Calculated properties

| compound | symmetry | theory | remark | result |
|---|---|---|---|---|
| SiBr4 | I-42m | HSE06+D3 | - | theoretical electronic band gap 5.52 eV |
| YLuSi2O7 | C2, no. 5 | AM05 | doubtful: it includes the strain energy of another functional's geometry | formation energy per atom -3.35 eV per atom |
| Ba2La2O5 | C2/m, no. 12 | r2SCAN meta-GGA | - | theoretical smallest valence-to-conduction band gap at the same k-point 3.348 eV |
| ZrNb2N3 | P4/nmm, no. 129 | HSE06 hybrid DFT | - | theoretical electronic band gap 0.00 eV |
| SrRuGe3 | I4mm | PET-OMat-S (machine-learned potential) | - | cell volume per atom 20.9 Å3/atom |
| Co3NiCu2In2 | Fmmm, no. 69 | r2SCAN+rVV10 | doubtful: it relaxed to a cell whose proportions differ from the given one's by over 8% | formation energy per atom 0.12 eV per atom |
| SnGe | Cm, no. 8 | HISS | - | theoretical electronic band gap 0.00 eV |
| RbPbIrH6 | P3m1, no. 156 | r2SCAN meta-GGA | - | mh* (harmonic average over directions) 2.167 mₑ |